Calculations on CaAuAgIn (space group F-43m) with DFT-PBEsol yield an incompressibility of 72 GPa.